First-principles data

crystal; space group; case; method; result
Bi3InO6; R-3; Tl substituting for In (site 2 of 2), 1 in 4; r2SCAN+rVV10; "computed widest gap near the Fermi level 2.321 eV; computed gap between filled and empty levels 2.321 eV"
CrPt5P; P4/mmm; -; N12; "density of states within about 0.4 eV of the Fermi level 0.731 states/eV per atom; spin polarisation near the Fermi level 69.49 %; largest spin moment on one atom 2.897 μB"